{"formula": "Bi2MnNiO6", "sg": "P21/c, #14", "case": "neutral missing Ni atom, 40-atom supercell", "xc": "r2SCAN", "mean outward shift of the defect site's first shell of neighbours [Å]": 0.114, "largest shift of a host atom [Å]": 0.299}
{"formula": "Y5Ni2Sn", "sg": "Fmmm, #69", "case": "neutral missing Y atom (14-fold site), 32-atom supercell", "xc": "r2SCAN", "mean outward shift of the defect site's first shell of neighbours [Å]": -0.046, "largest shift of a host atom [Å]": 0.207}
{"formula": "Ga7AlAs7Sb", "sg": "R3m", "case": "neutral Ga vacancy (site 4 of 7), 48-atom cell", "xc": "r2SCAN", "mean outward shift of the defect site's first shell of neighbours [Å]": -0.171, "largest shift of a host atom [Å]": 0.189}
{"formula": "Hf6MnZn5", "sg": "Immm, #71", "case": "neutral missing Zn atom (next to 8 Hf, 2 Mn and 4 Zn), 24-atom supercell", "xc": "PBEsol", "mean outward shift of the defect site's first shell of neighbours [Å]": -0.040, "largest shift of a host atom [Å]": 0.120}
{"formula": "Be2Hf", "sg": "P6/mmm", "case": "neutral Be vacancy, 36-atom cell", "xc": "r2SCAN", "mean outward shift of the defect site's first shell of neighbours [Å]": 0.098, "largest shift of a host atom [Å]": 0.190}
{"formula": "Pt2AgSe3", "sg": "P-3m1, #164", "case": "neutral Ag on the Pt site (6-fold site), 36-atom supercell", "xc": "r2SCAN", "mean outward shift of the defect site's first shell of neighbours [Å]": 0.160, "largest shift of a host atom [Å]": 0.161}
{"formula": "HfGaS", "sg": "P4/nmm, #129", "case": "neutral missing Hf atom, 24-atom supercell", "xc": "r2SCAN", "mean outward shift of the defect site's first shell of neighbours [Å]": 0.049, "largest shift of a host atom [Å]": 0.161}
{"formula": "MgGa2SnO6", "sg": "R3, #146", "case": "neutral Sn on the Mg site, 40-atom supercell", "xc": "r2SCAN", "mean outward shift of the defect site's first shell of neighbours [Å]": 0.148, "largest shift of a host atom [Å]": 0.300}
{"formula": "HfTiSe2Te2", "sg": "P-3m1", "case": "neutral Se-on-Te antisite, 54-atom cell", "xc": "r²SCAN+D3(BJ)", "mean outward shift of the defect site's first shell of neighbours [Å]": -0.039, "largest shift of a host atom [Å]": 0.041}
{"formula": "Mn2ZnGa", "sg": "P4/mmm", "case": "neutral Ga vacancy, 32-atom cell", "xc": "r2SCAN", "mean outward shift of the defect site's first shell of neighbours [Å]": -0.012, "largest shift of a host atom [Å]": 0.047}
{"formula": "Hf2PtAl2", "sg": "P4/mbm, #127", "case": "neutral missing Al atom, 40-atom supercell", "xc": "r2SCAN", "mean outward shift of the defect site's first shell of neighbours [Å]": -0.113, "largest shift of a host atom [Å]": 0.378}
{"formula": "Sr2RhPt3Si4", "sg": "P-4m2, #115", "case": "neutral missing Pt atom (4-fold site), 30-atom supercell", "xc": "r2SCAN", "mean outward shift of the defect site's first shell of neighbours [Å]": -0.065, "largest shift of a host atom [Å]": 0.115}
{"formula": "Sc4ZnS2", "sg": "Cmcm, #63", "case": "neutral missing Zn atom, 28-atom supercell", "xc": "r2SCAN", "mean outward shift of the defect site's first shell of neighbours [Å]": -0.123, "largest shift of a host atom [Å]": 0.295}
{"formula": "Ca2Sc2Sb2P", "sg": "I4/mmm", "case": "neutral P-on-Sb antisite, 35-atom cell", "xc": "r2SCAN", "mean outward shift of the defect site's first shell of neighbours [Å]": -0.071, "largest shift of a host atom [Å]": 0.444}
{"formula": "Cs5CuSb2", "sg": "R-3m", "case": "neutral Sb-on-Cu antisite, 32-atom cell", "xc": "HSE06", "mean outward shift of the defect site's first shell of neighbours [Å]": -0.025, "largest shift of a host atom [Å]": 0.786}
{"formula": "HfTiMnRh", "sg": "P4mm, #99", "case": "neutral Rh on the Hf site, 32-atom supercell", "xc": "r2SCAN", "mean outward shift of the defect site's first shell of neighbours [Å]": -0.029, "largest shift of a host atom [Å]": 0.126}
{"formula": "Sc8N5", "sg": "R-3m, #166", "case": "neutral missing Sc atom (site 1 of 4), 52-atom supercell", "xc": "r2SCAN", "mean outward shift of the defect site's first shell of neighbours [Å]": 0.134, "largest shift of a host atom [Å]": 0.134}
{"formula": "Si8C7Ge", "sg": "Pmm2, #25", "case": "neutral missing C atom (site 5 of 5), 64-atom supercell", "xc": "r2SCAN", "mean outward shift of the defect site's first shell of neighbours [Å]": -0.069, "largest shift of a host atom [Å]": 0.244}
{"formula": "Tl5Te2Br", "sg": "I4/mcm, #140", "case": "neutral missing Br atom, 32-atom supercell", "xc": "r2SCAN", "mean outward shift of the defect site's first shell of neighbours [Å]": -0.031, "largest shift of a host atom [Å]": 0.282}
{"formula": "Zr3RhGa5", "sg": "P31m, #157", "case": "neutral Ga on the Zr site, 27-atom supercell", "xc": "r2SCAN", "mean outward shift of the defect site's first shell of neighbours [Å]": -0.015, "largest shift of a host atom [Å]": 0.179}
{"formula": "InSiTe3", "case": "neutral missing Te atom in a sheet, 30-atom supercell", "xc": "r2SCAN", "remark": "doubtful: the result may have an error that comes from the set-up or the analysis", "mean outward shift of the defect site's first shell of neighbours [Å]": -0.400}
{"formula": "Nb3N2", "sg": "R-3c, #167", "case": "neutral missing Nb atom, 40-atom supercell", "xc": "r2SCAN", "mean outward shift of the defect site's first shell of neighbours [Å]": 0.027, "largest shift of a host atom [Å]": 0.079}
{"formula": "CdZn5S6", "sg": "Cm, #8", "case": "neutral missing S atom (site 5 of 6), 24-atom supercell", "xc": "r2SCAN", "mean outward shift of the defect site's first shell of neighbours [Å]": -0.167, "largest shift of a host atom [Å]": 0.988}
{"formula": "CsCl-type YAl", "case": "neutral Al on the Y site, 32-atom supercell", "xc": "r2SCAN", "mean outward shift of the defect site's first shell of neighbours [Å]": -0.162, "largest shift of a host atom [Å]": 0.162}